DFT results

crystal	symmetry	functional	result
PdGeAs4	P21/c, #14	DFT-r2SCAN	DOS-weighted average of E − EF over occupied As 4s states -10.99 eV; number of electrons in occupied 4p states per As atom 3.3; DOS-weighted average of E − EF over occupied As 4p states -3.50 eV
CaInSb	Cmcm, #63	r²SCAN+rVV10	DOS-weighted average of E − EF over occupied Sb 5p states -2.67 eV
La6As2PTe3	C2/m	r²SCAN+rVV10	DOS-weighted average of E − EF over occupied Te 5p states -3.58 eV
Li5SnAs3	C2/c, #15	DFT-r2SCAN	DOS-weighted average of E − EF over occupied As 4p states -1.73 eV
Hg2GeSe	Pmn21, #31	r²SCAN+rVV10	DOS-weighted average of E − EF over occupied Se 4p states -3.71 eV
Y6Ge2SiSe3	C2/m, #12	r²SCAN+rVV10	DOS-weighted average of E − EF over occupied Si 3p states -1.36 eV; number of electrons in occupied 4p states per Se atom 4.7; DOS-weighted average of E − EF over occupied Se 4p states -4.04 eV
Y2Ni3RhP4	P-4m2, #115	DFT-r2SCAN	DOS-weighted average of E − EF over occupied P 3p states -4.99 eV
SnBi2Se	P21/m, #11	r²SCAN+rVV10	DOS-weighted average of E − EF over occupied Bi 6p states -2.81 eV; number of electrons in occupied 4p states per Se atom 4.5; DOS-weighted average of E − EF over occupied Se 4p states -3.33 eV
AgSnTe3	C2/m	r²SCAN+rVV10	DOS-weighted average of E − EF over occupied Te 5s states -11.41 eV; number of electrons in occupied 5p states per Te atom 4.2; DOS-weighted average of E − EF over occupied Te 5p states -2.93 eV
UReC2	Pnma, #62	DFT-r2SCAN	DOS-weighted average of E − EF over occupied C 2p states -4.21 eV
CuGa2SeS3	P1, #1	DFT-r2SCAN	DOS-weighted average of E − EF over occupied Se 4p states -2.57 eV; number of electrons in occupied 3p states per S atom 4.6; DOS-weighted average of E − EF over occupied S 3p states -2.87 eV
Ca3LaTe4	I4/mmm	r²SCAN+rVV10	DOS-weighted average of E − EF over occupied Te 5p states -3.87 eV
CeAg3I8	R-3m	r²SCAN+rVV10	DOS-weighted average of E − EF over occupied I 5p states -2.10 eV
Nb2NiSeS4	Cmcm, #63	r²SCAN+rVV10	DOS-weighted average of E − EF over occupied S 3p states -3.45 eV
Rb2TlTeS	P21/m, #11	r²SCAN+rVV10	DOS-weighted average of E − EF over occupied Te 5s states -10.93 eV; number of electrons in occupied 5p states per Te atom 4.6; DOS-weighted average of E − EF over occupied Te 5p states -2.18 eV; number of electrons in occupied 3p states per S atom 5.1; DOS-weighted average of E − EF over occupied S 3p states -1.85 eV
La4Bi2SbSe	P2/m, #10	r²SCAN+rVV10	DOS-weighted average of E − EF over occupied Se 4p states -4.13 eV